First-principles data

α-Zn3V2O8(130) (terminated by O (out of ZnO2), with O (out of VO), Zn, a half-occupied layer of O, V (out of VO), O, ZnO (out of ZnO2) and O beneath, from the bulk band edges) was studied in HSE06, where its E_vac − E_VBM equals 9.13 eV.
Sr2CuInO3S(101) in P4/nmm (O-terminated, with In beneath, from the bulk band edges) was studied in r2SCAN, where its E_vac − E_VBM equals 3.62 eV.
The (102) surface of AgCuAl2S4 in I-42m (ending in S over AgCuAl2S2, from the bulk band edges) was studied in HSE06, where its E_vac − E_VBM equals 6.27 eV.
The (11-2) surface of LiGeTaO5 in C2/c (ending in O over O and Li, from the bulk band edges) was studied in r2SCAN, where its E_vac − E_VBM equals 7.94 eV.
Li2B10H10(0001) in P6422 (terminated by 2 H, with Li beneath, from the bulk band edges) was studied in HSE06, where its E_vac − E_VBM equals 7.42 eV.
Within r2SCAN+rVV10, ZnScInSe3(010) in Cmcm (terminated by a half-occupied layer of In, with 2 Se beneath, from the bulk band edges) is found to have an E_vac − E_VBM of 4.48 eV.
pyrochlore Bi2Pt2O7(110) (BiPtO3-terminated, with 2 O beneath, from the bulk band edges) was studied in HSE06, where its E_vac − E_VBM equals 5.64 eV.
Within r2SCAN+rVV10, Cs2PSe5(001) in P-1 (Se-terminated, with Cs beneath, from the bulk band edges) is found to have an E_vac − E_VBM of 4.34 eV.
Within HSE06, SrAg2NiF6(001) in P21/c (terminated by 2 F, with SrNi beneath, from the bulk band edges) is found to have an E_vac − E_VBM of 6.85 eV.
Within HSE06, Ag2Al2Se3S(001) in C2 (Ag-terminated, with Se beneath, from the bulk band edges) is found to have an E_vac − E_VBM of 6.25 eV.
The (10-11) surface of MgCrF6 in R-3 (ending in half a plane of Mg over F, from the bulk band edges) was studied in r2SCAN+U, where its E_vac − E_VBM equals 9.18 eV.
beta-ReCl4(010) (terminated by 2 Cl, with 2 Cl beneath, from the bulk band edges) was studied in HSE06, where its E_vac − E_VBM equals 7.52 eV.
The (101) surface of Cu2InGaTe4 in I-4 (ending in Te over In, from the bulk band edges) was studied in HSE06, where its E_vac − E_VBM equals 5.15 eV.
Within r2SCAN+U, MnCrSnO6(110) in P42nm (terminated by 2 O, with O beneath, from the bulk band edges) is found to have an E_vac − E_VBM of 7.18 eV.
infinite-layer CaCuO2(001) (terminated by a half-occupied layer of Ca, with CuO2 beneath, from the bulk band edges) was studied in r2SCAN (remark: The ionisation energy lies outside the usual range, so it may be wrong), where its E_vac − E_VBM equals 1.27 eV.
Within HSE06, defect chalcopyrite ZnAl2Se4(110) (terminated by a half-occupied layer of AlSe2, with ZnAlSe2 beneath, from the bulk band edges) is found to have an E_vac − E_VBM of 7.21 eV.
Within HSE06, SnMoF5(110) in C2/c (Sn-terminated, with 2 F beneath, from the bulk band edges) is found to have an E_vac − E_VBM of 5.52 eV.
LaCu7O12(100) in Im-3 (LaCu3O4-terminated, with 2 O beneath, from the bulk band edges) was studied in HSE06, where its E_vac − E_VBM equals 5.86 eV.
Within HSE06, NaGaCr2O8(001) in C2/m (terminated by a half-occupied layer of Na, with O beneath, from the bulk band edges) is found to have an E_vac − E_VBM of 7.21 eV.
Within r2SCAN+U, CaLaFeSbO6(1-11) in P1 (terminated by a half-occupied layer of O, with FeSb beneath, from the bulk band edges) is found to have an E_vac − E_VBM of 4.52 eV.
Within HSE06, SrAg2TiS4(001) in I222 (Ag-terminated, with 2 S beneath, from the bulk band edges) is found to have an E_vac − E_VBM of 5.09 eV.
The (01-11) surface of Cs3NaMo2O8 in P-3m1 (ending in half a plane of Cs over O, from the bulk band edges) was studied in HSE06, where its E_vac − E_VBM equals 6.12 eV.
InPSe2S2(100) in C2 (S-terminated, with Se beneath, from the bulk band edges) was studied in r2SCAN+rVV10, where its E_vac − E_VBM equals 6.27 eV.
Within r2SCAN+rVV10, the (100) surface of Cd3ZnSe4 in P-43m (ending in half a plane of Cd over 2 Se, from the bulk band edges) is found to have an E_vac − E_VBM of 5.63 eV.
Cs2KCoF6(110) in Immm (terminated by a half-occupied layer of Cs, with F beneath, from the bulk band edges) was studied in HSE06, where its E_vac − E_VBM equals 6.73 eV.
NaNdSe2(10-14) in R-3m (NaNdSe2-terminated, with NaNdSe2 beneath, from the bulk band edges) was studied in HSE06 (remark: 4f levels left out), where its E_vac − E_VBM equals 5.50 eV.
The (10-1) surface of CaY2Se2S2 in P2/m (ending in half a plane of YS2 over Se, from the bulk band edges) was studied in r2SCAN+rVV10, where its E_vac − E_VBM equals 6.20 eV.
The (110) surface of C18H12Dy2O14 in P-1 (ending in H (out of HO) over O (out of HO), half a plane of H, H (out of HO), O (out of HO) and 2 C, from the bulk band edges) was studied in r2SCAN+rVV10 (remark: 4f levels left out), where its E_vac − E_VBM equals 6.92 eV.
Within r2SCAN+rVV10, ordered Hg0.75Zn0.25S(110) in P-43m (S-terminated, with 2 Hg beneath, from the bulk band edges) is found to have an E_vac − E_VBM of 6.00 eV.
Within HSE06, CaFe2(P2O7)2(001) in P-1 (terminated by a half-occupied layer of CaFe, with O beneath, from the bulk band edges) is found to have an E_vac − E_VBM of 7.77 eV.
Within HSE06, the (10-1) surface of C7H3NO4Pb in P21/c (ending in H (out of OH2) over O (out of CO), CH, C, O, half a plane of Pb2C4, O, C (out of CO), C, OH (out of OH2) and N, from the bulk band edges) is found to have an E_vac − E_VBM of 6.81 eV.
Within HSE06, Cd2Sn2As3P(100) in C2 (terminated by a half-occupied layer of As, with CdSn beneath, from the bulk band edges) is found to have an E_vac − E_VBM of 5.23 eV.